Q: What does r2SCAN+D3(BJ) give for monoclinic LuSbI₆ [C2] (+2% biaxial strain in the (001) plane, other dimensions held)?
A: The mean distance to the nearest neighbour is 2.990 Å, the shortest distance from Lu to its first shell of neighbours is 2.982 Å and the longest distance from Lu to its first shell of neighbours is 2.985 Å.

Q: What does r²SCAN give for orthorhombic RhW [Pmma] (+2.4% biaxial strain in the (010) plane, other dimensions held)?
A: The mean distance to the nearest neighbour is 2.741 Å, the shortest distance from Rh to its first shell of neighbours is 2.741 Å and the longest distance from Rh to its first shell of neighbours is 2.848 Å.

Task: estimate the r²SCAN result for triclinic ordered Mg₀.₅Zn₀.₅Se₀.₅S₀.₅ [P1] (+2.4% biaxial strain in the (001) plane, other dimensions held).
Answer: mean distance to the nearest neighbour 2.434 Å, shortest distance from S to its first shell of neighbours 2.341 Å and longest distance from S to its first shell of neighbours 2.551 Å

Task: estimate the r²SCAN result for monoclinic GaInBAs₃ [Cm] (on the lattice of InGaBP3).
Answer: mean distance to the nearest neighbour 2.166 Å and mean distance from the As site to its first shell of neighbours 2.192 Å

Task: estimate the r²SCAN result for hexagonal ZnTa₄GeC₂ [P6̄m2] (on the lattice of V4ZnGeC2).
Answer: mean distance to the nearest neighbour 2.204 Å and mean distance from the Ta site to its 3 nearest neighbours 2.085 Å

Task: estimate the r²SCAN result for rhombohedral ordered In₀.₂₅Ga₀.₇₅P₀.₅Sb₀.₅ [R3m] (+4.5% shear strain between [11-20] and [1-100]).
Answer: mean distance to the nearest neighbour 2.484 Å, shortest distance from Sb to its first shell of neighbours 2.581 Å and longest distance from Sb to its first shell of neighbours 2.793 Å

Q: What does r2SCAN+rVV10 give for rhombohedral GeSb₂Te₄ (GST-124) [R3m] (+2.25% shear strain between [1-100] and [0001])?
A: The mean distance to the nearest neighbour is 2.960 Å, the shortest distance from Ge to its first shell of neighbours is 2.813 Å and the longest distance from Ge to its first shell of neighbours is 2.813 Å.

Q: What does r²SCAN give for rhombohedral ordered Sn₀.₁₂₅Si₀.₈₇₅ [R3m] (-3% biaxial strain in the (0001) plane, other dimensions held)?
A: The mean distance to the nearest neighbour is 2.344 Å, the shortest distance from Sn to its first shell of neighbours is 2.470 Å and the longest distance from Sn to its first shell of neighbours is 2.556 Å.

Q: What does r²SCAN give for Ti2Ru3Sn [P-3m1] (on the lattice of Sc2Ru3Sn)?
A: The mean distance to the nearest neighbour is 2.661 Å and the mean distance from the Ti site to its 8 nearest neighbours is 2.752 Å.

Q: What does r²SCAN give for monoclinic Ir₂TaTi [Pm] (on the lattice of ZrTaIr2)?
A: The mean distance to the nearest neighbour is 2.650 Å and the mean distance from the Ti site to its 9 nearest neighbours is 2.836 Å.

Task: estimate the r²SCAN result for tetragonal V₄Mo [I4/m] (on the lattice of MoFe4).
Answer: mean distance to the nearest neighbour 2.506 Å and mean distance from the V site to its 14 nearest neighbours 2.689 Å

Task: estimate the GGA-PBEsol result for monoclinic AuYSO [Cm] (remark: doubtful).
Answer: mean distance to the nearest neighbour 2.148 Å, mean distance from O to its nearest neighbour 2.041 Å and mean distance from S to its nearest neighbour 2.238 Å

Q: What does r²SCAN give for orthorhombic TaTiN₂ [Pmmn] (on the lattice of TiMoN2)?
A: The mean distance to the nearest neighbour is 2.132 Å and the mean distance from the Ta site to its 6 nearest neighbours is 2.146 Å.

Q: What does r2SCAN+D3(BJ) give for ZrMoS4 [Pm] (+3% biaxial strain in the (001) plane, other dimensions held)?
A: The mean distance to the nearest neighbour is 2.471 Å, the shortest distance from Mo to its first shell of neighbours is 2.449 Å and the longest distance from Mo to its first shell of neighbours is 2.470 Å.

Q: What does r²SCAN give for rhombohedral BaIrF₆ (barium hexafluoroiridate(IV)) [R3̄m] (+1.5% biaxial strain in the (11-20) plane, other dimensions held)?
A: The mean distance to the nearest neighbour is 2.053 Å, the shortest distance from Ba to its first shell of neighbours is 2.813 Å and the longest distance from Ba to its first shell of neighbours is 2.921 Å.

Q: What does r²SCAN give for GaAlAsBi [Pmc21] (on the lattice of GaAlAsSb)?
A: The mean distance to the nearest neighbour is 2.501 Å and the mean distance from the Bi site to its 4 nearest neighbours is 2.674 Å.

Q: What does HSE give for Sr2MnSnO6 [I4/m] (+2.4% biaxial strain in the (001) plane, other dimensions held)?
A: The mean distance to the nearest neighbour is 2.080 Å, the shortest distance from O to its first shell of neighbours is 1.904 Å and the longest distance from O to its first shell of neighbours is 2.079 Å.

Task: estimate the r²SCAN result for triclinic InLiAg₂Br₂Cl₄ [P1] (on the lattice of Na2LiInBr2Cl4).
Answer: mean distance to the nearest neighbour 2.611 Å and mean distance from the Ag site to its 6 nearest neighbours 2.833 Å

Q: What does r²SCAN give for orthorhombic Pb₃SnSTeSe₂ [Pmm2] (+2% uniaxial strain along [100], other dimensions held)?
A: The mean distance to the nearest neighbour is 2.921 Å, the shortest distance from Se to its first shell of neighbours is 2.987 Å and the longest distance from Se to its first shell of neighbours is 3.342 Å.

Task: estimate the HSE result for monoclinic ordered Cd₀.₆Zn₀.₄Se₀.₆S₀.₂Te₀.₂ [Cm] (+2% uniaxial strain along [010], other dimensions held).
Answer: mean distance to the nearest neighbour 2.529 Å, shortest distance from Cd to its first shell of neighbours 2.571 Å and longest distance from Cd to its first shell of neighbours 2.821 Å

Q: What does r2SCAN+D3(BJ) give for 1T-stannic sulfide (+1.2% shear strain between [0001] and [11-20])?
A: The mean distance to the nearest neighbour is 2.567 Å, the shortest distance from Sn to its first shell of neighbours is 2.567 Å and the longest distance from Sn to its first shell of neighbours is 2.571 Å.

Q: What does GGA-PBEsol give for tetragonal B₂PSb [P4̄m2] (+1.12% shear strain between [110] and [001])?
A: The mean distance to the nearest neighbour is 2.058 Å, the shortest distance from Sb to its first shell of neighbours is 2.204 Å and the longest distance from Sb to its first shell of neighbours is 2.213 Å.

Task: estimate the r²SCAN result for orthorhombic RbHS (rubidium bisulfide) [Cmcm] (+2% biaxial strain in the (001) plane, other dimensions held).
Answer: mean distance to the nearest neighbour 2.016 Å, shortest distance from S to its first shell of neighbours 1.347 Å and longest distance from S to its first shell of neighbours 1.347 Å

Task: estimate the r2SCAN+D3(BJ) result for t-elemental selenium (at 2 GPa) (remark: doubtful: two programs disagree under rev-vdW-DF2).
Answer: mean distance to the nearest neighbour 2.398 Å, shortest distance from Se to its first shell of neighbours 2.398 Å, longest distance from Se to its first shell of neighbours 2.398 Å and change in volume -9.592 %